Computed values

With r²SCANh, we obtain for Ag2ScGaSSe3 (P1) a calculated band gap of 2.5 eV.